AgCuPdSn [Pm] by PET-OMat-S (machine-learned potential) → ΔHf -0.16 eV atom⁻¹
PbSnSTe [Pmm2] by MACE-MPA-0 (machine-learned potential) → ΔHf -0.38 eV atom⁻¹